Simulation summary

crystal	symmetry	case	functional	result
chalcopyrite-type LiN2P	-	+2% uniaxial strain along [100]	r²SCAN	strain energy 2.295 meV per atom; uniaxial stress (tension positive) 4.199 GPa
zinc-blende BP	F-43m	+3% biaxial strain in the (001) plane, other dimensions held	GFN1-xTB (tight binding)	strain energy 24.95 meV per atom; ⟨σ_∥⟩ (tension positive) 10.46 GPa
Cd2STe	P-4m2	+0.75% biaxial strain in the (001) plane	GGA-PBE	strain energy 0.621 meV per atom; ⟨σ_∥⟩ (tension positive) 0.326 GPa
magnesia	-	-1% biaxial strain in the (111) plane	GGA-PBEsol	strain energy 2.563 meV per atom; ⟨σ_∥⟩ (tension positive) -4.132 GPa